Formula  Symmetry  Method  Result
Y4PNS2  P2/m  DFT-r2SCAN  colour CIELAB (L*) 44; colour CIELAB (a*) 28; colour CIELAB (b*) -9; colour CIELAB (C*) 29
La3Zn4Sn4  Immm  DFT-r2SCAN  interband ε2 (3 eV) 18; interband ε2 (5 eV) 7.8